| formula | system | method | remark | anharmonic wavenumber (Morse estimate) [cm-1] |
|---|---|---|---|---|
| amorphous InGaZnO₄ with 6.9 OH/nm² | band of the O-H stretch of hydrogen-bonded OH bonded to In and Zr (one mode per cell) at the reacting site after the step O-ZrCl3* + H2O → O-ZrCl2(OH)* + HCl (earlier: ZrCl4 binds at O-H and loses Cl as HCl), computational cell 1.2 nm² in area | r2SCAN+rVV10 | such values missed their lab check in r2SCAN+rVV10; one small patch, and a learned potential made the glass; other bonds also changed, which the equation doesn't show; the product may have lower forms; rough for a hydrogen-bonded group | 2721 |
| β-Si₃N₄(0001) surface terminated with 6.0 NH₂ and 6.0 NH per nm² | band of the antisymmetric N-H stretch of hydrogen-bonded NH2 bonded to Hf and Si (mixed with the N-H stretch of weakly hydrogen-bonded NH2 bonded to Hf and Si; one mode per cell) at the reacting site after the step N-H* + HfI4 → N-HfI3* + HI, computational cell 1.5 nm² in area | r2SCAN+rVV10 | such values missed their lab check in r2SCAN+rVV10; the product may have lower forms; rough for a hydrogen-bonded group | 3324 |
| hydroxylated α-cristobalite SiO₂(101) (single silanols, 4.9 OH/nm²) | band of the O-H stretch of weakly hydrogen-bonded OH bonded to Si (3 modes per cell) at the reacting site after the step O-SiMe3* + SiCl4 → O-SiCl3* + SiMe3Cl (earlier: SiMe3(NMe2) binds at O-H and loses NMe2 as HNMe2), computational cell 1.6 nm² in area | r2SCAN+rVV10 | such values missed their lab check in r2SCAN+rVV10; the product may have lower forms; rough for a hydrogen-bonded group | 3565 |